Computed values

WC gives HfGeO4 (I-4m2) a lowest optical-branch frequency at the BZ center (negative for an imaginary mode) of 138.4 cm-1.
PBE+D3(BJ) gives Ca2H2ClBr (P4mm) (-3% equibiaxial strain in (001)) an out-of-plane strain ε_⊥ for the (001) orientation of 5.844 %.
SCAN gives enargite Cu3AsS4 (remark: doubtful: it includes the strain energy of another functional's geometry) a ΔH_f of -0.30 eV per atom. In experiments on it, the formation enthalpy is -179 kJ/mol (enargite, 298.15 K).
PBE0 gives Hf4SSe6Te (Pm) (+1.2% biaxial strain in the (001) plane) (remark: doubtful: the run may have ended in a false, metastable or unconverged electronic or spin state) a calculated band gap of 0.00 eV.
DFT (PBE) predicts that In2PSb (P-4m2) has a ΔH_f of 0.14 eV per atom.
PET-OMat-S (machine-learned potential) gives Ta2NbCN2 (Imm2) (+1% equibiaxial strain in (001)) a strain energy per atom of 4.009 meV atom⁻¹ and a mean in-plane stress σ_∥ (positive = tensile) of 5.287 GPa.
DFT (r2SCAN) gives Sr3HfTi2O9 (P4/mmm) (under 2.5 GPa) a calculated minimum direct energy gap of 2.584 eV.
DFT (PBEsol) gives In2CTe (R3m) (+2% equibiaxial strain in (0001)) a cell parameter a of 4.026 Å, a c-axis lattice parameter of 21.48 Å, a theoretical density of 6.101 g cm⁻³, a ⟨d_NN⟩ of 2.377 Å, a minimum first-shell coordination distance d_min of In of 2.173 Å and a longest center-to-vertex distance in the In coordination polyhedron of 2.347 Å.